DFT results

GeSe (Pmn21, No. 31); optB86b-vdW; computed band gap of a free layer 1.75 eV